## Pb2(BO3)Br [P321]
r2SCAN meta-GGA results
Bader partial charge averaged over Pb sites: 1.40 e
Bader partial charge averaged over B sites: 2.41 e
Bader partial charge averaged over O sites: -1.49 e
Bader partial charge averaged over Br sites: -0.74 e

## P3Rb2 [Fmmm]
r²SCAN+rVV10 results
Bader partial charge averaged over Rb sites: 0.78 e
Bader partial charge averaged over P sites: -0.52 e

## Pt12AgSb3 [P4/mmm]
r2SCAN meta-GGA results
Bader partial charge averaged over Pt sites: -0.30 e
Bader partial charge averaged over Ag sites: 0.29 e
Bader partial charge averaged over Sb sites: 1.08 e

## Ag9GaZn2 [P4/mmm]
r2SCAN meta-GGA results
Bader partial charge averaged over Ag sites: -0.10 e
Bader partial charge averaged over Zn sites: 0.33 e
Bader partial charge averaged over Ga sites: 0.26 e

## Cd2InLi2Pd2Sn [P-4m2]
r2SCAN meta-GGA results
Bader partial charge averaged over Li sites: 0.86 e
Bader partial charge averaged over Pd sites: -0.87 e
Bader partial charge averaged over Cd sites: 0.06 e
Bader partial charge averaged over In sites: 0.03 e
Bader partial charge averaged over Sn sites: -0.12 e

## PdZn3Zr2 [Fmmm]
r2SCAN meta-GGA results
Bader partial charge averaged over Zr sites: 1.26 e
Bader partial charge averaged over Pd sites: -1.17 e
Bader partial charge averaged over Zn sites: -0.45 e

## GeIr2Sn [Pmmn]
r2SCAN meta-GGA results
Bader partial charge averaged over Ir sites: -0.77 e
Bader partial charge averaged over Sn sites: 0.92 e
Bader partial charge averaged over Ge sites: 0.63 e

## NiO6Sr2W [I4/m]
r²SCAN+U results
Bader partial charge averaged over Sr sites: 1.64 e
Bader partial charge averaged over Ni sites: 1.38 e
Bader partial charge averaged over W sites: 3.16 e
Bader partial charge averaged over O sites: -1.31 e

## HfRh2Sb2Zr [R3m]
r2SCAN meta-GGA results
Bader partial charge averaged over Hf sites: 1.72 e
Bader partial charge averaged over Zr sites: 1.66 e
Bader partial charge averaged over Rh sites: -1.36 e
Bader partial charge averaged over Sb sites: -0.33 e

## C20H18B2N2O12 [P-1]
r²SCAN+rVV10 results
Bader partial charge averaged over C sites: 0.38 e
Bader partial charge averaged over H sites: 0.35 e
Bader partial charge averaged over B sites: 2.32 e
Bader partial charge averaged over O sites: -1.32 e
Bader partial charge averaged over N sites: -1.38 e

## BK2LiO3 [C2]
r2SCAN meta-GGA results
Bader partial charge averaged over K sites: 0.84 e
Bader partial charge averaged over Li sites: 0.88 e
Bader partial charge averaged over B sites: 2.37 e
Bader partial charge averaged over O sites: -1.64 e

## Sc3Sn4Y2 [P21/c]
r2SCAN meta-GGA results
Bader partial charge averaged over Y sites: 1.59 e
Bader partial charge averaged over Sc sites: 1.45 e
Bader partial charge averaged over Sn sites: -1.88 e